According to transition-state theory on r2SCAN+rVV10, bis(cyclopentadienyl)dihydridomolybdenum adsorbed on a full inhibitor layer of butanethiol (bound by BuSH → C4H9* + S* + ½ H2; 2.7 per nm²), less one molecule per cell, on clean W(110) surface (1.48 nm² cell) (remark: not checked against measurements; with estimated vibrations) has an Arrhenius parameter E_a of molecular desorption at 250 °C of 2.85 eV, a lg(A/s⁻¹) for desorption of the undissociated molecule, T = 250 °C of 17.9, a log10 of the rate constant for non-dissociative desorption in s⁻¹ at 150 °C of -16.1, a log10 of the rate constant for non-dissociative desorption in s⁻¹ at 250 °C of -9.6 and a log10 of the rate constant for non-dissociative desorption in s⁻¹ at 350 °C of -5.2.

According to ωB97X-D3(BJ), the addition reaction MoO2F2 + CH3OH → Mo(OHCH2O)(OH)F2 in the gas phase has a Hirshfeld atomic charge on molybdenum in reactant 1 of 1.10 e, a R_H–C (reacting bond in reactant 2) of 1.10 angstrom and a MBO(H–C) for the reacting bond in the second reactant of 0.99.

At the LAK level, Ti-substituted Si site in an a-SiO2 stack with Mo(110) electrodes on both sides and 1.8 more O per square nanometre (2.5 Å from the electrode's outer plane at interface 1, at a site bonded to 4 O, 8.9×10¹³ per cm²) (remark: one site in one model; includes another atom's leaving its site) shows a number of electrons donated to the metal gate by the defect, Bader partitioning of -0.49 and a Bader partial charge of Ti of 1.80 e.

According to RPBE on rescaled rev-vdW-DF2 geometries, substitutional P at a site 5.2 Å below the Mo(111) surface (remark: the same calculation in rev-vdW-DF2 missed its lab check on pure metals) has a ΔE_sub (P from PH3(g) − 3/2 H2(g), Mo to Mo(s)) of 0.54 eV.

According to r2SCAN+rVV10, phosphorus-substituted Al0.75Sc0.25N in the wurtzite structure at an anion-site concentration of 2.08% (stress-free, one quasi-random Al36Sc12PN47 cell, single domain) (remark: this method missed its lab check) has a d33 of 14.0 pm/V, a d31 of -5.1 pm/V, a d15 of -2.4 pm/V and a d33,f piezo coefficient of a clamped thin film (c-axis direction) of 8.84 pm/V.

According to B3LYP-D4/C-PCM, the second transition state in the aqueous cleavage of the Si-O bond of Si(OH)-O at a corner of the prism Si6O9, on the edge between its two triangles, whose other corners bear H (a cluster model of SiO2) by water (helped by H3PO4) (3 further explicit waters, etchant at 1 mol/L, associative path; at this point: 2 H transfers) has an internuclear distance of the scissile Si–O bond to the leaving group of 1.674 angstrom and an unsigned wavenumber of the imaginary mode of 417 cm⁻¹.

According to HSE06-D3//r2SCAN+rVV10, AlHMe2 adsorbed on fluorinated monoclinic HfO2(-111), with 18.3 F per nm² (coverage 0.76 per nm², intact) (remark: not checked against measurements; counts from the monomer, though the vapour can be largely dimers; the surface is metastable, as it has a lower form; at best metastable, as a reacted form is lower in r2SCAN+rVV10; a bond of the surface opens) has an adsorption energy E_ads (negative = exothermic) of -1.88 eV.

At the DLPNO-CCSD(T)/CBS//B3LYP-D4 plus ωB97M-V/SMD solvation level, HF-induced Si–Si bond scission in the silicon model cluster Si(SiH3)F2–SiH3 in the aqueous phase (4 further explicit waters, etchant at 1 mol/L, associative path) (remark: this method missed its lab check; the change with temperature is unreliable) shows a log₁₀(k_TST/s⁻¹) per bond (80 °C, [etchant] = 1 M) of 0.0.

According to PBE0-D3(BJ)//ωB97X-D3(BJ), the EI fragmentation YO + e⁻ → O⁺ + Y + 2e⁻ in the gas phase (remark: not checked against measurements; an atom's spin-orbit lowering may be too small) has a thermochemical reaction threshold ΔE(0 K) of 20.96 eV.

At the harmonic transition-state theory on r2SCAN+rVV10//rev-vdW-DF2 level, the decomposition of surface-bound HCN to surface-bound CN and hydrogen adatom on Ir(211) (remark: the same calculation in rev-vdW-DF2 missed its lab check on barriers) shows a log10 k_fwd (s⁻¹) at 200 °C of 8.9, a log10 k_fwd (s⁻¹) at 300 °C of 9.5, a log10 k_fwd (s⁻¹) at 400 °C of 9.9, a log10 k_b (s⁻¹ per site, unit coverages) at 300 °C of 4.5 and a log10 of the fraction of gas-phase collisions with the surface that lead to reaction at 300 °C of 0.0.

At the rev-vdW-DF2//r2SCAN+rVV10 level, the reaction O-[C3H9Si]* + Mo(NMe2)4 → O-Mo(NMe2)3* + [C3H9Si]NMe2 (Mo(NMe2)4 = tetrakis(dimethylamido)molybdenum) at a full inhibitor layer of (dimethylamino)trimethylsilane (bound by SiMe3(NMe2) + H* → SiC3H9* + C2H7N; 2.8 per nm²), less one molecule per cell, on amorphous SiO2 with 4.1 OH per nm² (1.45 nm² cell) (remark: not checked against measurements; from a constrained structure, not a true saddle; one patch of a glass that a learned potential made; the slab has a lower form) shows an E_TS relative to the separated reactants of 1.89 eV and a transition-state energy relative to the adsorbed state of 2.43 eV.

At the r2SCAN on HSE06 geometries level, a cobalt interstitial in wurtzite GaN (space group P63mc, no. 186) (charge +1, spin 1, about C3v symmetry, nucleus: N with 4 Ga at 1.94 to 2.06 Å and 1 Co at 2.13 Å, 2.13 Å from the atom with the most spin, mean of 3 alike) (remark: in a test radical the isotropic part was over 25% off the all-electron value) shows an isotropic part of the nitrogen-14 hyperfine tensor of 6.74 MHz and a nitrogen-14 anisotropic hyperfine parameter (A∥ − a)/2 of 0.96 MHz.